DFT-HSE06 gives hydrogen interstitial (H_i) in amorphous In-Zn oxide with In:Zn = 1:2 (remark: a learned potential made the glass; the activation energy is too high, to judge by measurements) a standard deviation among samples of the long-range migration barrier measured from the deepest site, charge +1 of 0.15 eV.